DFT results

According to DFT-PBEsol, kesterite Cu2ZnSiS4 (I-4, tetragonal) has a hole mass (harmonic mean over directions) of 0.890 m_e, a shear modulus (Hill average) of 38.14 GPa, a Young's modulus (Hill average) of 100.4 GPa, an elastic constant C11 of 123.7 GPa and an elastic constant C12 of 73.35 GPa.
According to PBEsol+D3, orthorhombic tridymite (SiO2) (C222_1, orthorhombic) (shear strain of +1.8% between the [001] and [100] directions) (remark: doubtful) has a hole mass (harmonic mean over directions) of 2.748 m_e.
According to rVV10, C24H28N2O4 (C2/c) (remark: doubtful) has a hole mass (harmonic mean over directions) of 5.018 m_e.
According to DFT (LDA), Kr (P6_3/mmc, hexagonal) (+2% uniaxial strain parallel to [1-100]) (remark: doubtful) has a hole mass (harmonic mean over directions) of 1.502 m_e.
According to DFT-r2SCAN, CuTaF6 (copper tantalum fluoride) (P4_2/mcm, tetragonal) (remark: doubtful) has a hole mass (harmonic mean over directions) of 4.899 m_e.
At the rSCAN level, KHBr2 (I4/mcm, tetragonal) (shear strain of +3% between the [001] and [100] directions) shows a hole mass (harmonic mean over directions) of 1.052 m_e, an energy relative to the unstrained cell of 0.441 meV/atom and a shear stress of 0.170 GPa.
According to rSCAN, Cu2BiSbS2Cl4 (Amm2) (remark: doubtful) has a hole mass (harmonic mean over directions) of 1.322 m_e.
At the DFT-PBEsol level, BaTeCl (C2/m, monoclinic) shows a hole mass (harmonic mean over directions) of 0.917 m_e.